Compound  System  lab value  Functional  Calculated energy gap [eV]
CuPt-ordered In<sub>0.5</sub>Ga<sub>0.5</sub>P  -1% biaxial strain in the (0001) plane  unstrained In0.5Ga0.5P (CuPt-ordered, R3m): band gap = 1.8 eV (298 K, spontaneously ordered sample, approximate value)  DFT (LDA)  0.64